Computed values

Cu3MoAsSe3 [Cm]
functional: r²SCAN
shear elastic modulus: 25 GPa
E: 64 GPa